crystal, space group, functional, remark, σ_abs at the first O K-edge XAS peak (BSE) [Mb]
(NO)(PF5)(PF6), No. 1, the Bethe-Salpeter equation for an X-ray absorption spectrum (on r2SCAN's bands), -, 8.90
InVO4, Cmcm, the Bethe-Salpeter equation for an X-ray absorption spectrum (on r2SCAN's bands), -, 2.61
Hf7SiO16, No. 1, the Bethe-Salpeter equation for an X-ray absorption spectrum (on r2SCAN's bands), at one of O's 32 sites, 1.73
SbNOF6, No. 146, the Bethe-Salpeter equation for an X-ray absorption spectrum (on r2SCAN's bands), -, 10.55
BaMg(O2)2, No. 123, the Bethe-Salpeter equation for an X-ray absorption spectrum (on r2SCAN's bands), -, 5.18
CsNaY3(O2)F9, No. 1, the Bethe-Salpeter equation for an X-ray absorption spectrum (on r2SCAN's bands), at one of O's 2 sites, 5.97
Cu2SiC2O2F6, No. 147, the Bethe-Salpeter equation for an X-ray absorption spectrum (on r2SCAN's bands), -, 7.20
(NO)(PF6), No. 1, the Bethe-Salpeter equation for an X-ray absorption spectrum (on r2SCAN's bands), -, 9.94
Ag2NOF7, No. 5, the Bethe-Salpeter equation for an X-ray absorption spectrum (on r2SCAN's bands), -, 9.04
CsW2(NO2)F14, No. 2, the Bethe-Salpeter equation for an X-ray absorption spectrum (on r2SCAN's bands), -, 7.55
Ag2Zr(PO4)2, No. 147, the Bethe-Salpeter equation for an X-ray absorption spectrum (on r2SCAN's bands), at one of O's 2 sites, 0.98
calcite-type AlBO3, R-3c, the Bethe-Salpeter equation for an X-ray absorption spectrum (on r2SCAN's bands), -, 0.98
hexagonal Li2O2, P63/mmc, the Bethe-Salpeter equation for an X-ray absorption spectrum (on r2SCAN's bands), -, 5.69
(NO)(BF4), No. 62, the Bethe-Salpeter equation for an X-ray absorption spectrum (on r2SCAN's bands), -, 9.86
Ca2(O2)Cl2, No. 12, the Bethe-Salpeter equation for an X-ray absorption spectrum (on r2SCAN's bands), -, 5.25
Cs4Na2Y2(O2)F10, No. 69, the Bethe-Salpeter equation for an X-ray absorption spectrum (on r2SCAN's bands), -, 5.74